First-principles data

1. Pm-3m HfIr3(111) on C2/c Ta2O5(100): r²SCAN+rVV10 (remark: this method failed a lab check: work of separation) ideal work of separation (W_sep) 1.90 J/m2